Calculated properties

Task: estimate the DFT-PBEsol result for ordered Ti0.5Zr0.5B (space group Amm2) (on the lattice of TiTaB2).
Answer: density of states within about 0.2 eV of the Fermi energy 0.686 states/eV per atom, Fermi velocity averaged over the Fermi surface 3.296 10⁵ m/s, intraband plasma frequency ω_p (isotropic average) 4.881 eV and directionally averaged resistivity–mean free path product 8.779 10⁻¹⁶ Ω m²